Relaxed structures from a DFT study of the reaction O-SiHCl2* + H2O → O-SiHCl(OH)* + HCl (co-reactant's ligand exchange; following O-H* + SiHCl3 → O-SiHCl2* + HCl; the grafted Si is bonded to one O of the surface) on hydroxylated α-Al2O3(0001), with 15.3 bridging OH per nm²

They can include metastable forms, forms that only their symmetry keeps from distorting, and reference structures, such as a clean host or a free molecule. Many lattices were held, and may come from another functional. Learned potentials proposed many of the starting structures, and made any amorphous part.

A slab (49 Al, 2 Cl, 21 H, 84 O and 1 Si atoms), relaxed in r2SCAN+rVV10 with the first 35 atoms held:
157
Lattice="12.5758 0 0 -6.2879 10.891 0 0 0 22.5" pbc="T T F"
Al 0.001 0 6
Al 8.085 1.556 6
Al 3.594 3.112 6
Al -0.897 4.668 6
Al 7.187 6.224 6
Al 2.696 7.78 6
Al -1.796 9.335 6
O 11.002 0.59 6.137
O 1.299 1.069 6.137
O 3.871 1.453 6.137
O 6.511 2.146 6.137
O 9.383 2.625 6.137
O -0.621 3.009 6.137
O 2.019 3.702 6.137
O 4.892 4.181 6.137
O 7.464 4.565 6.137
O -2.472 5.258 6.137
O 0.401 5.737 6.137
O 2.972 6.121 6.137
O 5.612 6.814 6.137
O -4.091 7.293 6.137
O -1.519 7.677 6.137
O 1.121 8.369 6.137
O 3.994 8.848 6.137
O 6.565 9.233 6.137
O -3.37 9.925 6.137
O -0.498 10.404 6.137
O 2.074 10.789 6.137
Al 5.391 1.038 7.002
Al 0.899 2.594 7.002
Al 8.984 4.149 7.002
Al 4.492 5.705 7.002
Al 0.001 7.261 7.002
Al -4.491 8.817 7.002
Al 3.594 10.373 7.002
Al 2.695 0.519 7.277
Al 10.779 2.075 7.278
Al 6.289 3.631 7.279
Al 1.798 5.187 7.28
Al -2.695 6.742 7.278
Al 5.391 8.299 7.28
Al 0.899 9.856 7.278
O 4.277 0.066 8.275
O 6.789 0.56 8.276
O 9.598 0.932 8.277
O -0.215 1.623 8.277
O 2.297 2.113 8.272
O 5.108 2.487 8.276
O 7.87 3.178 8.278
O 10.38 3.671 8.274
O 0.617 4.047 8.278
O 3.376 4.737 8.284
O 5.889 5.226 8.272
O 8.701 5.599 8.276
O -1.11 6.289 8.282
O 1.399 6.784 8.282
O 4.202 7.152 8.286
O 6.97 7.846 8.275
O -3.092 8.338 8.273
O -0.279 8.71 8.279
O 2.475 9.402 8.28
O 4.99 9.894 8.275
O -4.774 10.267 8.275
Al 0.001 0 9.15
Al 3.595 3.107 9.146
Al -0.898 4.663 9.149
Al 7.185 6.22 9.147
Al -1.795 9.335 9.143
Al 8.087 1.556 9.151
Al 2.692 7.785 9.153
Al 5.391 1.039 9.606
Al 0.895 2.591 9.604
Al 8.982 4.151 9.607
Al 4.485 5.705 9.614
Al -0.001 7.262 9.609
Al -4.495 8.818 9.603
Al 3.593 10.376 9.608
O -0.624 3.239 10.449
O 2.213 3.578 10.449
O 5.802 6.699 10.45
O 8.362 0.121 10.462
O 11.187 0.481 10.461
O 1.111 0.963 10.459
O 3.872 1.674 10.458
O 6.699 2.032 10.464
O 9.199 2.521 10.462
O 4.71 4.072 10.458
O 7.464 4.788 10.457
O -2.282 5.149 10.459
O 0.229 5.647 10.485
O 2.944 6.34 10.493
O 8.297 7.187 10.454
O -1.523 7.902 10.457
O 1.303 8.249 10.489
O 3.803 8.739 10.453
O 6.563 9.459 10.454
O -3.186 9.816 10.455
O -0.682 10.3 10.457
Al 2.693 0.519 11.384
Al 10.786 2.081 11.386
Al 6.295 3.629 11.385
Al 1.811 5.145 11.386
Al -2.705 6.742 11.376
Al 5.401 8.3 11.377
Al 0.902 9.857 11.383
Al 12.551 0.02 11.72
Al 8.068 1.578 11.72
Al 3.586 3.122 11.712
Al -0.914 4.7 11.718
Al 7.161 6.243 11.715
Al 2.697 7.796 11.723
Al -1.827 9.36 11.701
O 0.637 4.231 12.52
O 4.252 7.316 12.504
O 6.949 0.438 12.61
H 4.813 0.609 12.642
O 9.611 1.109 12.565
O -0.419 1.548 12.617
O 2.444 2.003 12.594
H 0.344 2.153 12.628
O 5.121 2.649 12.562
O 7.665 3.098 12.622
O -2.032 3.568 12.605
H 8.417 3.716 12.645
O 3.171 4.643 12.601
O 6.041 5.108 12.6
H 3.912 5.272 12.643
O 8.706 5.767 12.555
O -1.327 6.229 12.614
H -0.631 6.905 12.587
O 6.77 7.768 12.612
O -2.953 8.229 12.589
H 7.528 8.379 12.638
O -0.289 8.889 12.563
O 2.275 9.314 12.627
O 5.13 9.781 12.589
O -4.768 10.438 12.556
O -2.221 10.875 12.618
H 3.036 9.922 12.67
O 1.632 6.721 12.824
H 7.355 0.159 13.436
H 2.807 1.737 13.443
H -1.648 3.297 13.444
H 6.427 4.831 13.436
H 4.418 7.441 13.44
H -2.587 7.959 13.435
H 5.465 9.489 13.442
H 9.78 1.361 13.473
H 5.282 2.907 13.47
H 0.84 4.337 13.454
H 8.88 6.008 13.465
H -0.196 9.236 13.452
H -4.599 10.669 13.47
Si 1.489 6.945 14.399
H 0.495 7.941 14.81
Cl 0.912 5.236 15.425
Cl 3.213 7.496 15.408

A slab (49 Al, 2 Cl, 23 H, 85 O and 1 Si atoms), relaxed in r2SCAN+rVV10 with the first 35 atoms held:
160
Lattice="12.5758 0 0 -6.2879 10.891 0 0 0 22.5" pbc="T T F"
Al 0.001 0 6
Al 8.085 1.556 6
Al 3.594 3.112 6
Al -0.897 4.668 6
Al 7.187 6.224 6
Al 2.696 7.78 6
Al -1.796 9.335 6
O 11.002 0.59 6.137
O 1.299 1.069 6.137
O 3.871 1.453 6.137
O 6.511 2.146 6.137
O 9.383 2.625 6.137
O -0.621 3.009 6.137
O 2.019 3.702 6.137
O 4.892 4.181 6.137
O 7.464 4.565 6.137
O -2.472 5.258 6.137
O 0.401 5.737 6.137
O 2.972 6.121 6.137
O 5.612 6.814 6.137
O -4.091 7.293 6.137
O -1.519 7.677 6.137
O 1.121 8.369 6.137
O 3.994 8.848 6.137
O 6.565 9.233 6.137
O -3.37 9.925 6.137
O -0.498 10.404 6.137
O 2.074 10.788 6.137
Al 5.39 1.038 7.002
Al 0.899 2.594 7.002
Al 8.984 4.149 7.002
Al 4.492 5.705 7.002
Al 0.001 7.261 7.002
Al -4.49 8.817 7.002
Al 3.594 10.373 7.002
Al 2.694 0.516 7.28
Al 10.777 2.072 7.28
Al 6.293 3.629 7.278
Al 1.797 5.191 7.275
Al -2.696 6.744 7.277
Al 5.392 8.299 7.278
Al 0.9 9.856 7.28
O 4.274 0.071 8.287
O 6.785 0.559 8.281
O 9.598 0.93 8.279
O -0.216 1.625 8.286
O 2.294 2.117 8.283
O 5.106 2.487 8.282
O 7.871 3.173 8.279
O 10.386 3.662 8.276
O 0.614 4.043 8.285
O 3.377 4.729 8.277
O 5.89 5.22 8.273
O 8.702 5.594 8.271
O -1.112 6.296 8.268
O 1.399 6.787 8.275
O 4.212 7.154 8.268
O 6.975 7.844 8.273
O -3.093 8.341 8.273
O -0.284 8.716 8.281
O 2.475 9.404 8.278
O 4.99 9.895 8.274
O -4.776 10.27 8.277
Al 3.598 3.109 9.138
Al -0.91 4.675 9.137
Al 7.196 6.218 9.149
Al 8.088 1.551 9.16
Al 2.703 7.791 9.155
Al -1.802 9.335 9.161
Al 6.284 10.885 9.154
Al 5.39 1.031 9.616
Al 0.885 2.582 9.603
Al 8.984 4.139 9.616
Al 4.515 5.711 9.588
Al -0.011 7.286 9.599
Al -4.494 8.81 9.606
Al 3.589 10.373 9.619
O -2.27 5.147 10.43
O 0.21 5.64 10.436
O 2.984 6.344 10.414
O 5.816 6.694 10.436
O 8.356 0.118 10.469
O 11.187 0.478 10.472
O 1.107 0.963 10.472
O 3.853 1.685 10.473
O 6.688 2.032 10.47
O 9.202 2.51 10.472
O -0.595 3.232 10.508
O 2.197 3.602 10.474
O 4.69 4.08 10.475
O 7.456 4.776 10.451
O 8.304 7.177 10.451
O -1.53 7.906 10.451
O 1.308 8.236 10.483
O 3.801 8.737 10.451
O 6.559 9.45 10.451
O -3.188 9.813 10.461
O -0.688 10.295 10.478
Al 1.803 5.246 11.221
Al 2.682 0.506 11.375
Al 10.788 2.068 11.441
Al 6.294 3.626 11.393
Al -2.697 6.736 11.377
Al 5.392 8.275 11.378
Al 0.905 9.845 11.407
Al 8.066 1.571 11.733
Al 3.584 3.128 11.702
Al -0.899 4.694 11.705
Al 7.177 6.234 11.721
Al -1.819 9.357 11.74
Al 6.244 10.858 11.723
Al 2.676 7.779 11.76
O 8.719 5.757 12.528
O 4.251 7.297 12.474
O -4.763 10.454 12.546
O 4.039 0.013 12.616
O 6.927 0.444 12.602
O 9.602 1.114 12.584
O 2.367 2.089 12.618
O 5.09 2.663 12.578
O 7.65 3.1 12.62
O -1.978 3.564 12.572
H 8.373 3.752 12.613
O 0.727 4.38 12.647
O 3.198 4.695 12.642
O 6.018 5.115 12.578
H 3.973 5.305 12.612
O -1.317 6.21 12.569
O 6.772 7.757 12.602
O -2.954 8.224 12.594
H 7.545 8.346 12.632
O -0.274 8.864 12.557
O 2.26 9.301 12.633
O 5.114 9.74 12.585
H 4.803 0.615 12.654
O -0.451 1.45 12.67
O 1.664 6.552 12.653
H -0.601 6.862 12.654
H 3.03 9.894 12.685
H 0.385 1.908 12.796
H 1.046 3.467 12.757
H 4.369 7.295 13.433
H 5.409 9.441 13.449
H 7.251 0.165 13.463
H 9.797 1.32 13.499
H 2.707 1.819 13.478
H 5.265 2.899 13.49
H 10.453 3.646 13.521
H 6.302 4.908 13.473
H 8.969 5.725 13.461
H -2.653 7.923 13.456
H -0.041 8.91 13.487
H -4.553 10.531 13.476
Si 1.868 5.476 13.932
H 1.915 4.211 14.691
H -1.715 5.453 14.78
O -2.573 4.998 14.909
Cl 3.454 6.372 15.142
Cl 0.277 6.335 15.19
H -2.658 4.905 15.863

A slab (49 Al, 2 Cl, 23 H, 85 O and 1 Si atoms), relaxed in r2SCAN+rVV10 with the first 35 atoms held:
160
Lattice="12.5758 0 0 -6.2879 10.891 0 0 0 22.5" pbc="T T F"
Al 0.001 0 6
Al 8.085 1.556 6
Al 3.594 3.112 6
Al -0.897 4.668 6
Al 7.187 6.224 6
Al 2.696 7.78 6
Al -1.796 9.335 6
O 11.002 0.59 6.137
O 1.299 1.069 6.137
O 3.871 1.453 6.137
O 6.511 2.146 6.137
O 9.383 2.625 6.137
O -0.621 3.009 6.137
O 2.019 3.702 6.137
O 4.892 4.181 6.137
O 7.464 4.565 6.137
O -2.472 5.258 6.137
O 0.401 5.737 6.137
O 2.972 6.121 6.137
O 5.612 6.814 6.137
O -4.091 7.293 6.137
O -1.519 7.677 6.137
O 1.121 8.369 6.137
O 3.994 8.848 6.137
O 6.565 9.233 6.137
O -3.37 9.925 6.137
O -0.498 10.404 6.137
O 2.074 10.788 6.137
Al 5.39 1.038 7.002
Al 0.899 2.594 7.002
Al 8.984 4.149 7.002
Al 4.492 5.705 7.002
Al 0.001 7.261 7.002
Al -4.49 8.817 7.002
Al 3.594 10.373 7.002
Al 2.695 0.513 7.28
Al 10.777 2.071 7.28
Al 6.296 3.629 7.279
Al 1.796 5.192 7.271
Al -2.696 6.745 7.276
Al 5.393 8.299 7.279
Al 0.898 9.857 7.28
O 4.274 0.074 8.284
O 6.788 0.561 8.277
O 9.601 0.93 8.281
O -0.213 1.622 8.284
O 2.294 2.12 8.287
O 5.111 2.492 8.285
O 7.874 3.173 8.281
O 10.385 3.66 8.274
O 0.617 4.041 8.29
O 3.38 4.728 8.284
O 5.889 5.219 8.281
O 8.702 5.593 8.274
O -1.12 6.297 8.255
O 1.403 6.785 8.272
O 4.211 7.151 8.272
O 6.973 7.841 8.276
O -3.098 8.342 8.269
O -0.285 8.718 8.279
O 2.475 9.406 8.275
O 4.99 9.894 8.273
O -4.777 10.271 8.274
Al 3.606 3.105 9.136
Al -0.924 4.681 9.13
Al 2.698 7.795 9.144
Al 8.091 1.55 9.164
Al 7.203 6.218 9.156
Al -1.808 9.337 9.167
Al 6.286 10.88 9.152
Al 5.399 1.022 9.616
Al 0.884 2.575 9.599
Al 8.987 4.138 9.623
Al 4.522 5.709 9.591
Al -0.033 7.31 9.601
Al -4.487 8.801 9.609
Al 3.589 10.377 9.621
O -2.271 5.138 10.438
O 0.176 5.649 10.384
O 2.992 6.331 10.428
O 5.816 6.691 10.448
O -1.551 7.904 10.437
O 3.811 8.731 10.442
O 6.565 9.449 10.446
O 8.358 0.116 10.471
O 11.194 0.474 10.474
O 1.115 0.965 10.472
O 3.857 1.688 10.463
O 6.696 2.033 10.464
O 9.207 2.509 10.477
O -0.593 3.22 10.501
O 2.23 3.618 10.484
O 4.689 4.091 10.511
O 7.451 4.774 10.456
O 8.305 7.172 10.465
O 1.318 8.227 10.478
O -3.19 9.809 10.456
O -0.688 10.294 10.469
Al 1.73 5.266 11.11
Al 2.694 0.494 11.364
Al 6.307 3.617 11.385
Al -2.683 6.725 11.417
Al 5.407 8.281 11.374
Al 0.898 9.847 11.435
Al 10.79 2.057 11.452
Al 8.074 1.569 11.742
Al 3.604 3.105 11.709
Al -0.883 4.662 11.709
Al 7.175 6.233 11.73
Al 2.701 7.799 11.736
Al 6.262 10.859 11.722
Al -1.814 9.335 11.751
O 0.819 4.335 12.516
O 8.697 5.737 12.543
O -1.301 6.156 12.521
O 4.263 7.305 12.486
O -4.75 10.455 12.539
O 4.033 0.013 12.598
O 6.929 0.468 12.6
H 4.828 0.573 12.64
O 9.605 1.104 12.588
O 2.387 2.083 12.615
O 5.119 2.646 12.559
O 7.662 3.112 12.618
H 1.117 3.41 12.565
O -1.938 3.533 12.595
H 8.381 3.769 12.599
O 6.006 5.106 12.62
O 1.709 6.535 12.629
O 6.777 7.757 12.608
O -2.927 8.202 12.628
H 7.566 8.324 12.644
O -0.271 8.957 12.551
O 2.28 9.301 12.623
O 5.128 9.739 12.581
O -0.456 1.428 12.68
H 3.037 9.909 12.684
H 0.337 1.919 12.899
H 4.234 5.099 12.895
O 3.357 4.611 12.953
H -0.951 6.578 13.333
H 4.401 7.429 13.43
H -0.123 8.532 13.41
H 5.44 9.46 13.446
H 7.163 0.136 13.471
H 9.801 1.318 13.501
H 2.732 1.759 13.455
H 5.329 2.781 13.483
H 10.428 3.699 13.524
H 6.41 4.844 13.455
H 8.962 5.694 13.475
H -2.592 7.985 13.513
H -4.505 10.448 13.464
Si 2.15 5.51 13.809
H 1.37 4.762 14.788
O -2.687 4.968 14.95
H -2.009 5.684 15.078
Cl 3.334 6.544 15.211
Cl -0.746 7.33 15.183
H 9.528 4.819 15.829

A slab (49 Al, 2 Cl, 23 H, 85 O and 1 Si atoms), relaxed in r2SCAN+rVV10 with the first 35 atoms held:
160
Lattice="12.5758 0 0 -6.2879 10.891 0 0 0 22.5" pbc="T T F"
Al 0.001 0 6
Al 8.085 1.556 6
Al 3.594 3.112 6
Al -0.897 4.668 6
Al 7.187 6.224 6
Al 2.696 7.78 6
Al -1.796 9.335 6
O 11.002 0.59 6.137
O 1.299 1.069 6.137
O 3.871 1.453 6.137
O 6.511 2.146 6.137
O 9.383 2.625 6.137
O -0.621 3.009 6.137
O 2.019 3.702 6.137
O 4.892 4.181 6.137
O 7.464 4.565 6.137
O -2.472 5.258 6.137
O 0.401 5.737 6.137
O 2.972 6.121 6.137
O 5.612 6.814 6.137
O -4.091 7.293 6.137
O -1.519 7.677 6.137
O 1.121 8.369 6.137
O 3.994 8.848 6.137
O 6.565 9.233 6.137
O -3.37 9.925 6.137
O -0.498 10.404 6.137
O 2.074 10.788 6.137
Al 5.39 1.038 7.002
Al 0.899 2.594 7.002
Al 8.984 4.149 7.002
Al 4.492 5.705 7.002
Al 0.001 7.261 7.002
Al -4.49 8.817 7.002
Al 3.594 10.373 7.002
Al 2.693 0.515 7.28
Al 10.776 2.071 7.282
Al 6.296 3.628 7.279
Al 1.796 5.19 7.27
Al -2.697 6.744 7.276
Al 5.393 8.3 7.28
Al 0.9 9.858 7.281
O 4.272 0.075 8.282
O 6.788 0.559 8.276
O 9.602 0.927 8.28
O -0.214 1.625 8.283
O 2.294 2.123 8.284
O 5.113 2.492 8.283
O 7.874 3.17 8.282
O 10.383 3.661 8.275
O 0.618 4.05 8.291
O 3.382 4.728 8.283
O 5.89 5.217 8.279
O 8.702 5.592 8.273
O -1.121 6.297 8.261
O 1.4 6.783 8.277
O 4.212 7.15 8.269
O 6.973 7.841 8.271
O -3.095 8.343 8.27
O -0.289 8.715 8.281
O 2.474 9.402 8.276
O 4.993 9.894 8.276
O -4.777 10.271 8.274
Al 3.608 3.104 9.138
Al -0.926 4.674 9.137
Al 7.202 6.22 9.15
Al 2.703 7.794 9.143
Al 8.094 1.545 9.169
Al -1.811 9.345 9.168
Al 6.286 10.886 9.16
Al 5.402 1.024 9.615
Al 0.884 2.579 9.598
Al 8.983 4.129 9.625
Al 4.525 5.703 9.591
Al -0.038 7.312 9.59
Al -4.489 8.806 9.604
Al 3.596 10.376 9.627
O -2.281 5.139 10.447
O 0.154 5.666 10.408
O 2.994 6.331 10.424
O 5.815 6.685 10.444
O 8.297 7.171 10.448
O 3.817 8.724 10.441
O 8.361 0.107 10.472
O 11.2 0.472 10.479
O 1.116 0.97 10.464
O 3.86 1.694 10.456
O 6.699 2.023 10.466
O 9.209 2.502 10.474
O -0.589 3.24 10.49
O 2.231 3.624 10.479
O 4.693 4.09 10.516
O 7.452 4.767 10.459
O -1.553 7.897 10.455
O 1.312 8.219 10.484
O 6.573 9.443 10.453
O -3.193 9.813 10.46
O -0.686 10.288 10.457
Al 1.724 5.269 11.09
Al 2.694 0.516 11.367
Al 6.314 3.6 11.399
Al -2.71 6.727 11.396
Al 5.419 8.276 11.382
Al 0.897 9.829 11.435
Al 10.797 2.064 11.453
Al 8.077 1.547 11.75
Al 3.612 3.107 11.715
Al -0.903 4.683 11.725
Al 7.162 6.197 11.717
Al 2.721 7.796 11.734
Al -1.803 9.344 11.748
Al 6.285 10.852 11.735
H 1.125 3.408 12.547
O 0.833 4.34 12.518
O 4.273 7.294 12.49
O 4.062 0.02 12.573
O 6.917 0.427 12.588
H 4.85 0.588 12.626
O 9.607 1.113 12.606
O 2.383 2.1 12.597
O 5.122 2.634 12.561
O 7.662 3.088 12.62
O -1.947 3.545 12.597
O 6.006 5.083 12.627
O 8.699 5.758 12.551
O -1.26 6.231 12.563
O 1.7 6.542 12.614
O 6.775 7.713 12.613
O -3 8.252 12.607
O -0.278 8.922 12.601
O 2.291 9.293 12.613
O 5.156 9.726 12.586
O -4.734 10.576 12.614
O -0.448 1.438 12.662
H 8.404 3.718 12.665
H -0.16 7.969 12.731
H 7.629 8.166 12.656
H 3.036 9.914 12.687
H 0.349 1.899 12.929
H 4.225 5.095 12.924
O 3.349 4.605 12.964
H -4.316 9.777 12.951
H 2.647 1.694 13.432
H 4.404 7.424 13.435
H 7.127 0.097 13.467
H 9.752 1.382 13.517
H 5.329 2.762 13.488
H 6.412 4.841 13.467
H 8.877 5.964 13.496
H -1.563 6.199 13.501
H -2.784 7.976 13.521
H 5.46 9.484 13.465
H -1.941 3.435 13.576
Si 2.116 5.488 13.781
H 1.289 4.814 14.78
O 10.308 3.411 15.231
Cl -2.673 6.481 15.239
Cl 3.269 6.544 15.201
H -2.469 4.369 15.362
H -1.552 3.229 15.849

A slab (49 Al, 2 Cl, 23 H, 85 O and 1 Si atoms), relaxed in r2SCAN+rVV10 with the first 35 atoms held:
160
Lattice="12.5758 0 0 -6.2879 10.891 0 0 0 22.5" pbc="T T F"
Al 0.001 0 6
Al 8.085 1.556 6
Al 3.594 3.112 6
Al -0.897 4.668 6
Al 7.187 6.224 6
Al 2.696 7.78 6
Al -1.796 9.335 6
O 11.002 0.59 6.137
O 1.299 1.069 6.137
O 3.871 1.453 6.137
O 6.511 2.146 6.137
O 9.383 2.625 6.137
O -0.621 3.009 6.137
O 2.019 3.702 6.137
O 4.892 4.181 6.137
O 7.464 4.565 6.137
O -2.472 5.258 6.137
O 0.401 5.737 6.137
O 2.972 6.121 6.137
O 5.612 6.814 6.137
O -4.091 7.293 6.137
O -1.519 7.677 6.137
O 1.121 8.369 6.137
O 3.994 8.848 6.137
O 6.565 9.233 6.137
O -3.37 9.925 6.137
O -0.498 10.404 6.137
O 2.074 10.788 6.137
Al 5.39 1.038 7.002
Al 0.899 2.594 7.002
Al 8.984 4.149 7.002
Al 4.492 5.705 7.002
Al 0.001 7.261 7.002
Al -4.49 8.817 7.002
Al 3.594 10.373 7.002
Al 2.693 0.517 7.281
Al 10.777 2.07 7.281
Al 6.294 3.627 7.278
Al 1.797 5.191 7.273
Al -2.696 6.744 7.276
Al 5.392 8.3 7.279
Al 0.9 9.857 7.282
O 4.271 0.074 8.283
O 6.786 0.559 8.277
O 9.6 0.928 8.28
O -0.216 1.627 8.286
O 2.293 2.121 8.284
O 5.109 2.489 8.281
O 7.874 3.171 8.282
O 10.385 3.661 8.276
O 0.614 4.047 8.286
O 3.379 4.728 8.278
O 5.892 5.219 8.273
O 8.702 5.594 8.272
O -1.116 6.296 8.267
O 1.398 6.785 8.278
O 4.214 7.153 8.265
O 6.976 7.842 8.273
O -3.095 8.342 8.274
O -0.288 8.714 8.282
O 2.475 9.402 8.278
O 4.993 9.894 8.276
O -4.778 10.27 8.277
Al 3.602 3.108 9.14
Al -0.915 4.674 9.13
Al 7.199 6.218 9.146
Al 8.091 1.545 9.167
Al 2.705 7.791 9.151
Al -1.806 9.343 9.161
Al 6.283 10.888 9.16
Al 5.393 1.031 9.615
Al 0.885 2.583 9.604
Al 8.982 4.129 9.618
Al 4.521 5.706 9.583
Al -0.021 7.295 9.598
Al -4.492 8.813 9.604
Al 3.592 10.372 9.626
O -2.278 5.148 10.431
O 0.188 5.644 10.433
O 2.995 6.346 10.406
O 5.815 6.688 10.438
O 8.357 0.111 10.47
O 11.196 0.469 10.475
O 1.108 0.967 10.467
O 3.853 1.699 10.463
O 6.693 2.027 10.469
O 9.209 2.506 10.477
O -0.593 3.239 10.506
O 2.196 3.618 10.478
O 4.692 4.083 10.482
O 7.456 4.77 10.453
O 8.298 7.177 10.458
O -1.546 7.898 10.458
O 1.306 8.227 10.487
O 3.81 8.729 10.45
O 6.568 9.439 10.457
O -3.194 9.815 10.466
O -0.686 10.292 10.457
Al 1.789 5.268 11.174
Al 2.687 0.531 11.376
Al 10.797 2.058 11.448
Al 6.299 3.607 11.4
Al -2.709 6.739 11.376
Al 5.401 8.271 11.381
Al 0.9 9.833 11.433
Al 8.069 1.55 11.747
Al 3.591 3.137 11.712
Al -0.912 4.698 11.691
Al 7.159 6.199 11.712
Al -1.794 9.366 11.732
Al 6.275 10.846 11.734
Al 2.69 7.778 11.756
O 8.706 5.775 12.543
O 4.259 7.275 12.488
O 4.058 0.027 12.578
O 6.915 0.43 12.587
H 4.83 0.616 12.641
O 9.609 1.107 12.588
O 2.361 2.122 12.604
O 5.095 2.656 12.574
O 7.655 3.084 12.622
O -1.973 3.564 12.582
H 8.396 3.713 12.642
O 6.017 5.088 12.587
H 3.971 5.34 12.633
O -1.297 6.238 12.553
O 1.662 6.541 12.615
O 6.765 7.713 12.616
H 7.609 8.184 12.646
O -2.996 8.275 12.613
O -0.283 8.928 12.609
O 2.285 9.294 12.62
O 5.145 9.721 12.589
O -4.743 10.582 12.618
O -0.454 1.442 12.66
H 1.054 3.451 12.726
O 0.735 4.375 12.66
O 3.211 4.708 12.674
H -0.128 7.978 12.731
H 3.043 9.901 12.674
H 0.373 1.876 12.883
H -4.319 9.79 12.96
H 4.365 7.36 13.443
H 7.127 0.096 13.464
H 9.79 1.299 13.51
H 2.628 1.752 13.454
H 5.277 2.853 13.494
H -1.995 3.592 13.548
H 6.325 4.873 13.472
H 8.899 5.772 13.492
H -1.635 6.04 13.451
H -2.689 8.043 13.497
H 5.443 9.468 13.467
Si 1.866 5.399 13.838
H 1.936 4.186 14.684
O 0.462 6.111 14.845
H -0.455 5.671 15.01
Cl 3.239 6.476 15.178
Cl -2.252 5.206 15.262
H 0.804 6.436 15.689

A slab (49 Al, 2 Cl, 23 H, 85 O and 1 Si atoms), relaxed in r2SCAN+rVV10 with the first 35 atoms held:
160
Lattice="12.5758 0 0 -6.2879 10.891 0 0 0 22.5" pbc="T T F"
Al 0.001 0 6
Al 8.085 1.556 6
Al 3.594 3.112 6
Al -0.897 4.668 6
Al 7.187 6.224 6
Al 2.696 7.78 6
Al -1.796 9.335 6
O 11.002 0.59 6.137
O 1.299 1.069 6.137
O 3.871 1.453 6.137
O 6.511 2.146 6.137
O 9.383 2.625 6.137
O -0.621 3.009 6.137
O 2.019 3.702 6.137
O 4.892 4.181 6.137
O 7.464 4.565 6.137
O -2.472 5.258 6.137
O 0.401 5.737 6.137
O 2.972 6.121 6.137
O 5.612 6.814 6.137
O -4.091 7.293 6.137
O -1.519 7.677 6.137
O 1.121 8.369 6.137
O 3.994 8.848 6.137
O 6.565 9.233 6.137
O -3.37 9.925 6.137
O -0.498 10.404 6.137
O 2.074 10.788 6.137
Al 5.39 1.038 7.002
Al 0.899 2.594 7.002
Al 8.984 4.149 7.002
Al 4.492 5.705 7.002
Al 0.001 7.261 7.002
Al -4.49 8.817 7.002
Al 3.594 10.373 7.002
Al 2.695 0.515 7.28
Al 10.776 2.071 7.281
Al 6.294 3.628 7.278
Al 1.797 5.191 7.273
Al -2.696 6.745 7.276
Al 5.392 8.299 7.278
Al 0.899 9.857 7.282
O 4.272 0.073 8.284
O 6.786 0.56 8.279
O 9.598 0.929 8.281
O -0.216 1.626 8.286
O 2.293 2.119 8.285
O 5.108 2.489 8.282
O 7.873 3.172 8.282
O 10.386 3.66 8.277
O 0.614 4.044 8.286
O 3.378 4.728 8.278
O 5.891 5.219 8.275
O 8.703 5.594 8.271
O -1.114 6.295 8.265
O 1.399 6.785 8.278
O 4.214 7.154 8.265
O 6.975 7.843 8.273
O -3.094 8.342 8.271
O -0.285 8.715 8.281
O 2.474 9.403 8.279
O 4.99 9.895 8.274
O -4.778 10.271 8.276
Al 3.602 3.108 9.137
Al -0.915 4.675 9.129
Al 7.201 6.218 9.15
Al 8.088 1.548 9.169
Al 2.705 7.792 9.152
Al -1.804 9.339 9.164
Al 6.282 10.884 9.153
Al 5.393 1.03 9.618
Al 0.885 2.581 9.602
Al 8.982 4.134 9.619
Al 4.523 5.709 9.583
Al -0.018 7.294 9.598
Al -4.492 8.81 9.606
Al 3.585 10.374 9.624
O -2.274 5.147 10.431
O 0.193 5.64 10.431
O 2.996 6.346 10.405
O 5.817 6.693 10.438
O -1.538 7.895 10.449
O 3.807 8.731 10.447
O 6.561 9.449 10.45
O 8.354 0.115 10.473
O 11.187 0.477 10.474
O 1.108 0.964 10.471
O 3.849 1.692 10.47
O 6.689 2.032 10.472
O 9.204 2.509 10.479
O -0.591 3.233 10.51
O 2.194 3.613 10.481
O 4.689 4.083 10.481
O 7.458 4.777 10.455
O 8.303 7.176 10.454
O 1.306 8.228 10.488
O -3.189 9.81 10.456
O -0.693 10.296 10.467
Al 1.793 5.267 11.175
Al 2.686 0.501 11.369
Al 6.299 3.621 11.399
Al -2.699 6.739 11.384
Al 5.397 8.275 11.377
Al 0.895 9.835 11.436
Al 10.787 2.064 11.45
Al 8.062 1.556 11.75
Al 3.587 3.13 11.705
Al -0.907 4.693 11.689
Al 7.172 6.231 11.72
Al -1.805 9.352 11.743
Al 6.246 10.857 11.721
Al 2.688 7.78 11.756
O 8.709 5.756 12.547
O 4.257 7.28 12.486
O -4.763 10.457 12.543
O 4.033 0.014 12.602
O 6.91 0.435 12.593
O 9.605 1.115 12.593
O 2.361 2.103 12.619
O 5.089 2.664 12.578
O 7.648 3.092 12.624
O -1.968 3.563 12.583
H 8.381 3.731 12.647
O 6.021 5.11 12.587
H 3.977 5.325 12.634
O -1.279 6.224 12.553
O 1.666 6.54 12.617
O 6.775 7.756 12.6
O -2.957 8.223 12.589
H 7.547 8.346 12.626
O -0.281 8.931 12.612
O 2.283 9.297 12.62
O 5.118 9.734 12.583
H 4.807 0.603 12.657
O -0.446 1.448 12.671
H 1.053 3.455 12.749
O 0.739 4.377 12.667
O 3.21 4.7 12.672
H -0.132 7.981 12.738
H 3.045 9.899 12.672
H 0.397 1.892 12.798
H 4.367 7.355 13.441
H 7.132 0.096 13.466
H 9.776 1.319 13.515
H 2.699 1.825 13.479
H 5.28 2.875 13.494
H -2.006 3.609 13.549
H 6.333 4.888 13.47
H 8.891 5.808 13.495
H -1.62 6.033 13.45
H -2.695 8.018 13.492
H 5.417 9.454 13.452
H -4.543 10.529 13.472
Si 1.865 5.399 13.84
H 1.942 4.184 14.686
O 0.471 6.109 14.85
H -0.449 5.666 15.016
Cl 3.25 6.467 15.178
Cl -2.222 5.186 15.275
H 0.815 6.429 15.695
